Calculated properties

gaseous GaMe3(OMe2), name: (dimethyl ether)trimethylgallium | PBE0-D3(BJ)//ωB97X-D3(BJ) (remark: not checked against measurements) | vertical ionization energy 8.64 eV | IE_ad 7.64 eV
a Si dangling bond (backed by three O) with P in place of the Si near the interface of SiO2 on the polar faces of 4H-SiC, 4.6 Å into the amorphous SiO2 from interface 1, the Si face, (0001), of 4H-SiC against SiO2 | HSE06 (remark: one site in one model) | net spin moment of the cell at charge 0 0.00 μB | P–O bond length, the shortest bond of the P atom, in charge state 0 1.603 Å | intrinsic atomic orbital (IAO) partial charge of P in charge state 0 1.30 e
HfCl4 adsorbed on hydroxylated wurtzite ZnO(0001), with 5.6 bridging OH per nm², coverage 0.92 per nm², intact | HSE06-D3//r2SCAN+rVV10 (remark: not checked against measurements; the slab has an unscreened polarization field; a bond of the surface opens) | adsorption energy, defined as E(adsorbate/surface) − E(surface) − E(free adsorbate) -4.12 eV
amorphous Si3N4 film surface with NH2 and NH site densities of 4.3 and 4.3 nm⁻², respectively, reaction Mo(CO)6 → MoC6O6(NH2)* (in which the surface's Si-N bond parts, with what it took from the surface in brackets) at a full inhibitor layer of pivalic acid (bound by tBuCOOH + NH2* → C5H9O2* + NH3; 3.4 per nm²), at a gas pressure of 10 Pa, in a 1.16 nm² simulation cell | transition-state theory on HSE06-D3(BJ)//r2SCAN+rVV10 (remark: not checked against measurements; from a constrained structure, not a true saddle; its edge-sharing tetrahedra may be unusually reactive; one patch of a glass that a learned potential made; the final products' energy is unknown; the slab has a lower form; with estimated vibrations) | log10 of the net rate per site in s⁻¹ at 150 °C, ignoring competing reactions -58.6 | log10 of the net rate per site in s⁻¹ at 250 °C, ignoring competing reactions -47.4 | log10 of the net rate per site in s⁻¹ at 350 °C, ignoring competing reactions -39.9
yttrium-doped wurtzite Al0.67Sc0.33N (16.7% of cation sites), (0001) thin film under -2% biaxial strain, one quasirandom Al24Sc16Y8N48 supercell, monodomain state | r2SCAN+rVV10 (remark: this method missed its lab check) | effective d33 of a film clamped by its substrate, along the film normal 11.65 pm/V
an extra Ag atom in amorphous SiO2, mean over cells' lowest sites | HSE06 on r2SCAN geometries (remark: not checked against measurements; a learned potential made the glass; an electronic state is unsure; inside a band) | (2+/+) defect level above the top of the valence band -0.83 eV
gaseous C2F5COF, name: pentafluoropropionyl fluoride | B2GP-PLYP-D3(BJ)//ωB97X-D3(BJ) (remark: not checked against measurements) | VDE of the anion 1.84 eV
TiN (100), bare, reaction [C2H3O2]* + Mo(MeCp)(CO)2(NO) → [C2H3O2]Mo(MeCp)(CO)(NO)* + CO (Mo(MeCp)(CO)2(NO) = dicarbonyl(methylcyclopentadienyl)(nitrosyl)molybdenum) at a full inhibitor layer of acetic acid (bound by AcOH → C2H3O2* + ½ H2; 5.6 per nm²), at a gas pressure of 10 Pa, in a 1.78 nm² simulation cell | transition-state theory on r2SCAN+rVV10 (remark: not checked against measurements; a higher saddle may lie on the way; an unconfirmed saddle; other bonds change too; with estimated vibrations) | Arrhenius activation energy E_a with the adsorbed state as initial state, T = 250 °C 2.16 eV | log10(ν / s⁻¹) of the reaction out of the adsorbed state at 250 °C 10.5 | decadic logarithm of the rate coefficient in s⁻¹ for reaction out of the adsorbed state at 250 °C -10.3 | log10(k_rev/s⁻¹) at 250 °C 9.9 | log10 of the reaction probability at 250 °C -24.3
ML SnS2/ML Ga2Se3 vdW heterostructure (Ga2Se3 in the polar α-In2Se3 phase), 1×1 stacked on 1×1, lattice mismatch accommodated by straining the polar layer, polarized away from SnS2 with its sixfold-coordinated side in contact | rev-vdW-DF2 (remark: not checked against measurements) | interlayer binding energy 17.80 meV/Å^2 | perpendicular distance between facing atomic planes of neighbouring layers 3.020 Å
Ge wet-etch step modeled by Ge-Ge cleavage of the GeH(GeH3)F-GeH3 cluster with HF in water, associative pathway, 3 additional explicit waters, etchant concentration 1 mol/L | LC-ωPBE-D3(BJ)/SMD//B3LYP-D4 (remark: this method missed its lab check; in ωB97M-V/SMD it lies below a neighboring minimum, so is no barrier from that side) | Gibbs free energy of the first transition state (Ge-F bond formation and 2 H transfers) relative to the separated reactants at 25 °C 41.9 kJ mol⁻¹ | free energy of the second transition state (Ge–Ge bond breaking) with respect to the isolated reactants at 25 °C 158.5 kJ mol⁻¹ | ΔG‡ of TS3 (step with 2 H transfers) with respect to the separated reactants at 25 °C 158.9 kJ mol⁻¹
wurtzite Al0.67Sc0.33N with 4.17% Mg and 4.17% Si on the cation sublattice, fully relaxed, single Al28Sc16Si2Mg2N48 SQS | r2SCAN+rVV10 (remark: this method missed its lab check) | k_t^2 20.8 %
(2×1) Si(001) with H termination everywhere else, gain peak (mostly the symmetric Ge-H stretch of GeH3 bonded to Ge) in the infrared difference spectrum (after less before, reacting groups only, field normal to the surface, 20 cm-1 line width) of the step Ge2H6(g) → GeH3* + GeH3* (at the two atoms of one dimer (bare Ge and bare Ge)), slab model with a cell area of 2.4 nm² | r2SCAN+rVV10 (remark: not checked against measurements; this method's intensities are noisy on Si and Ge, and weak ones by twofold or more; the product may have lower forms) | IR band strength gained per cell, quoted for a single line with the same peak height 53 km/mol
α-quartz silica [No. 154], Ag replacing Si, charge 0, spin 1/2, about C2 symmetry, nucleus: Ag with 4 O at 1.89 to 2.05 Å, part of the defect, 2.05 Å from the atom with the most spin | HSE06 (remark: transition-metal guests' couplings missed their lab check; HSE06, which gave the structure, may spread the hole too far; the orbital term is left out, and may be large) | ¹⁰⁷Ag dipolar hyperfine coupling T (A_∥ = a_iso + 2T) 24.8 MHz
C replacing Si at the (111) twin boundary in NiSi with the MnP structure, one segregated atom for every 1.14 nm² of boundary | PBEsol (remark: not checked against measurements) | lowest segregation energy, referenced to a substitutional site in bulk NiSi (negative values favour segregation) -1.19 eV
isolated neutral Ni–I diatomic system, lowest-lying state found, measured from the free-atom dissociation limit | scalar-relativistic PBE0 (remark: not checked against measurements) | V(r = 2.2 Å) -2.939 eV
cubic diamond (carbon), substitutional N impurity adjacent to a substitutional Ge impurity, charge -1, atom: N with 2 C at 1.38 Å and 1 Ge at 1.71 Å, part of the defect | HSE06 ΔSCF on r2SCAN geometries (remark: such values missed their lab check) | N 1s core-level shift with respect to N_C in the +1 charge state -6.82 eV